Simulation summary

1. bare Pt(111), surface Pt atom (bonded to 9 Pt, and to C of the adsorbate; 0.2 Å above the adsorbate-free surface's top heavy atom) beside the adsorbed product of the step ZnEt2 → ZnEt* + Et*, coverage 0.94 per nm²: r2SCAN on r2SCAN+rVV10 geometries (remark: the program warned about the relaxation's electronic state; the product may have lower forms) Bader charge on Pt in the ground state 0.06 e, final-state Bader charge of Pt, including the core-hole charge 0.08 e